Computed values

Within r²SCAN+rVV10, the perovskite KTaO3(110)/tetragonal CuInSe2(110) interface is found to have a W_sep of 0.909 J m⁻², a shortest film–substrate distance of 2.20 Å and a potential step due to the interface dipole of -0.622 eV. the hexagonal Ta2AlC(0001)/hexagonal AlN(10-10) interface, lattice match 4 was studied in r²SCAN+rVV10 (remark: this method failed a lab check: work of separation), where its W_sep equals 2.93 J m⁻². Within r²SCAN+rVV10, the orthorhombic HfSi(110)/cubic NaCl(100) interface is found to have a shortest film–substrate distance of 2.59 Å and a potential step due to the interface dipole of 0.925 eV. Within r²SCAN+rVV10 with HSE06 band edges, Fm-3m NaI(100) on F-43m AgI(110), fit 2 is found to have a barrier height for holes going from NaI to AgI of -1.01 eV and a barrier height for electrons going from AgI to NaI of 1.18 eV. Fe11Co7Al2 (P4/mmm, No. 123) was studied in DFT (r2SCAN), where its in-plane strain for the best simple symmetry-conserving match to (001)-oriented GaAs equals 0.3 %. Within DFT (r2SCAN), HfTi3Fe4Sb4 (P-43m) (partner: Cu(111), face: (1 1 1)) is found to have a work of adhesion Wad on Cu(111) (r2SCAN) of 2.92 J m⁻². a MgAl2S4/MoO3 heterobilayer was studied in HSE06 with r²SCAN's spin-orbit shift (remark: unreliable, as it has next to no gap), where its computed energy gap of MoO3 equals 3.04 eV and its computed energy gap of MgAl2S4 equals 3.02 eV. Within r²SCAN+rVV10 with HSE06 band edges, tetragonal PbTiO3(100) covered by cubic RbF(100) is found to have a barrier height for holes going from RbF to PbTiO3 of -3.64 eV and a barrier height for electrons going from PbTiO3 to RbF of 1.24 eV. Within r²SCAN+rVV10 with HSE06 band edges, tetragonal CdSnP2(100) covered by cubic NaCl(100) is found to have a barrier height for holes going from NaCl to CdSnP2 of -2.63 eV and a barrier height for electrons going from CdSnP2 to NaCl of 2.86 eV. Within r²SCAN+rVV10 with HSE06 band edges, tetragonal SnO2(100) covered by cubic CaO(100) is found to have a barrier height for holes going from CaO to SnO2 of 2.58 eV and a barrier height for electrons going from SnO2 to CaO of 5.04 eV. trigonal SrMg2As2(10-11) covered by zinc-blende ZnTe(100) was studied in r²SCAN+rVV10 with HSE06 band edges, where its barrier height for holes going from ZnTe to SrMg2As2 equals 0.0645 eV and its barrier height for electrons going from SrMg2As2 to ZnTe equals 0.240 eV. Within r²SCAN+rVV10, the tetragonal PrOCl(001)/PbFCl-type NdOCl(001) interface is found to have a W_sep of 0.795 J m⁻², a shortest film–substrate distance of 3.12 Å and a potential step due to the interface dipole of -0.110 eV. a Hf3Be gate on a-ZrO2 was studied in r²SCAN with HSE06 band edges (remark: a learned potential made the glass; doubtful), where its hole injection barrier equals 4.23 eV. Within r²SCAN with hybrid band edges, the 4H-SiC–a-AlPO4 interface (remark: a learned potential made the glass) is found to have a hole barrier height of 2.50 eV. Within DFT (r2SCAN), ThIn3 (Pm-3m) is found to have a computed VBM–CBM gap of 0.00 eV. TaNiB (P-3m1, No. 164) was studied in DFT (r2SCAN), where its maximum local moment m_max equals 0.47 μB, its magnetization equals 0.00 T, its Fermi-level spin polarization magnitude equals 0.00 % and its min(E_non-FM) − EFM equals -4 meV per magnetic atom.